Computed values

Within r2SCAN+rVV10, the removal of one surface atom as H2O(g) on amorphous HfO₂ with 6.7 OH/nm² after adsorption of 3.3 HF/nm² (1.20 nm² cell) (remark: not checked against measurements; a rebuilt layer, which a real surface needn't reach; an upper bound; one patch of a glass that a learned potential made) is found to have a ΔE_removal at the most favorable site found, with any ligands drawn from the surface of 0.95 eV.
gaseous CrS3 (name: chromium trisulfide) was studied in binary-encounter-Bethe (BEB) theory on Hartree-Fock orbitals with an ωB97M-V threshold (remark: not checked against measurements; its ionization threshold is unsure; Hartree-Fock's electronic state may differ from DFT's; spin-contaminated), where its σ_ion (total, electron impact, 10 eV) equals 0.0996 Å², its σ_ion (total, electron impact, 12 eV) equals 0.612 Å², its σ_ion (total, electron impact, 15 eV) equals 2.38 Å², its σ_ion (total, electron impact, 20 eV) equals 5.48 Å², its σ_ion (total, electron impact, 30 eV) equals 9.31 Å² and its σ_ion (total, electron impact, 50 eV) equals 12.2 Å².